Computed values

Calculations on AlGeHSr (P3m1, #156) with HSE03 yield a calculated smallest direct gap of 1.633 eV.